* intermetallic ScAg₂Ga in #123: HSE12 (remark: without LO-TO splitting) maximum zone-center phonon frequency (no LO-TO splitting) 216 cm-1